{"compound": "cubic Y2O3", "system": "yttrium vacancy, charge -2, spin 1/2, on the Y site with 6 O at a mean 2.28 Å, about C1 symmetry, nucleus: Y with 6 O at 2.24 to 2.30 Å, 4.37 Å from the atom with the most spin", "method": "DD-PBE0 on HSE06 geometries", "remark": "this charge is never the stable one; the isotropic part lacks core polarization", "⁸⁹Y isotropic hyperfine coupling constant [MHz]": -1.13, "⁸⁹Y dipolar hyperfine coupling constant T (A∥ = A_iso + 2T) [MHz]": -0.24}
{"compound": "Si-I", "system": "substitutional yttrium, charge 0, spin 1/2, about C1 symmetry, nucleus: Y with 6 Si at 2.70 to 3.31 Å, part of the defect, 2.8 Å from the atom with the most spin", "method": "r2SCAN on HSE06 geometries", "remark": "sensitive to the k-mesh; the isotropic part lacks core polarization", "⁸⁹Y isotropic hyperfine coupling constant [MHz]": -6.27, "⁸⁹Y dipolar hyperfine coupling constant T (A∥ = A_iso + 2T) [MHz]": -5.86}
{"compound": "β-Si3N4", "space_group": "P63/m", "system": "Y on Si's site, charge -2, spin 1/2, about Cs symmetry, nucleus: Y with 5 N at 2.11 to 2.75 Å, part of the defect and with the most spin", "method": "r2SCAN on HSE06 geometries", "remark": "hardly checked against measurements for such a metal; this charge is never the stable one; the orbital term is left out, and may be large; the isotropic part lacks core polarization", "⁸⁹Y isotropic hyperfine coupling constant [MHz]": -15.4, "⁸⁹Y dipolar hyperfine coupling constant T (A∥ = A_iso + 2T) [MHz]": -6.23}